{"formula": "Li4Ba intermetallic", "sg": "P6_3/mmc, hexagonal", "case": "(10-11) face, terminated by Li over Li and Li and, on the other side, terminated by 2 Li over Ba", "xc": "r2SCAN", "γ_avg [J/m^2]": 0.44, "mean direction-averaged surface stress (tensile positive) [N/m]": 0.2}
{"formula": "RuRh4Al5 intermetallic", "sg": "P4/mmm, tetragonal", "case": "(100) face, terminated by Al (out of 5 Al) over RuRh4 and, on the other side, terminated by 4 Al (out of 5 Al) over RuRh4", "xc": "r2SCAN", "γ_avg [J/m^2]": 2.85, "mean direction-averaged surface stress (tensile positive) [N/m]": 1.7}
{"formula": "L10 IrV", "case": "(001) face, terminated by V over Ir and, on the other side, terminated by Ir over V", "xc": "r2SCAN", "γ_avg [J/m^2]": 3.12, "mean direction-averaged surface stress (tensile positive) [N/m]": 0.8}
{"formula": "pyrite-type N2Si", "case": "(210) face, terminated by half a plane of N over half a plane of Si, half a plane of N, half a plane of N, half a plane of Si, half a plane of N and N", "xc": "r2SCAN", "γ_avg [J/m^2]": 3.68, "occupied surface-state energy relative to the VBM [eV]": 1.80, "depth of empty surface states below the conduction band minimum [eV]": 2.64, "mean direction-averaged surface stress (tensile positive) [N/m]": 2.5}